Calculated properties

tetragonal HfZnMn [I4mm] / PET-OMat-S (machine-learned potential) / ω_max(Γ) of the simulation cell 196.8 cm⁻¹